Task: estimate the r²SCAN result for NbAuZn (P-6m2).
Answer: bulk modulus 168 GPa

Q: What does r²SCAN give for Sr3IrCl3 (Pm-3m)?
A: The bulk modulus is 40 GPa.